Simulation summary

r²SCAN+D4 gives AsSe2 (C2) a magnetic moment per atom of 0.00 μB per atom.
r2SCAN gives ScC (Pnma) a bulk modulus of 162 GPa.